DFT results

[DFT (r2SCAN)] Zr4PN3 (P63/mmc): volume = 13.6 Å³/atom
[r²SCAN+rVV10] tetragonal BaRuAs (P4/nmm): volume = 28.5 Å³/atom
[DFT (r2SCAN)] cubic Rb₃Hg₄F₁₂ (Im-3): volume = 18.8 Å³/atom
[DFT (r2SCAN)] hexagonal CaCo₃Ga₂ (P6/mmm): volume = 15.1 Å³/atom
[DFT (r2SCAN)] tetragonal CrPd₂Pt₅ (I4/mmm): volume = 14.9 Å³/atom
[DFT (r2SCAN)] ZrTiPt (Imma): volume = 17.9 Å³/atom
[DFT (r2SCAN)] orthorhombic CaCuAsO₄ (Imma): volume = 12.8 Å³/atom
[r²SCAN+rVV10] monoclinic Ca₆Ag₂NS (P2₁/c): volume = 25.7 Å³/atom
[DFT (r2SCAN)] monoclinic CaLa₃Rh₄O₁₂ (Pm): volume = 12.2 Å³/atom
[DFT (r2SCAN)] tetragonal Nb₅Mn (P4/mmm): volume = 17.2 Å³/atom
[DFT (r2SCAN)] orthorhombic PdPt₈In₂ (Immm): volume = 16.7 Å³/atom
[r²SCAN+U] rhombohedral TlIn₂NpBr₆ (R3): volume = 39.9 Å³/atom